According to HSE06 hybrid DFT, an Al_Ge center in stannite copper cadmium germanium selenide (space group I4̄2m, #121) has an acceptor ionization energy (−1/0) of 0.05 eV and an Ec − ε(−1/0) of 0.80 eV.
At the r2SCAN meta-GGA level, a (1̄ 1 1)-oriented surface of ordered Hf₀.₅Ti₀.₅O₂ (space group P1̄, #2) (outermost layer O, subsurface O and O, from the bulk band edges) shows an electron affinity (EA) of 4.15 eV.